First-principles data

crystal, system, theory, remark, "d(Mo_ads–Cu_surf), shortest [Å]", "d(N_ads–Cu_surf), shortest [Å]", adsorption-induced elongation of the molecule's longest-stretched Mo-N bond [%], total Bader charge of the adsorbed molecule [e]
Cu(111) (clean surface), "tetrakis(dimethylamido)molybdenum adsorbed, in-plane cell area 0.88 nm²", r²SCAN+rVV10, crowded by its periodic images, 2.70, 2.05, 14, -0.01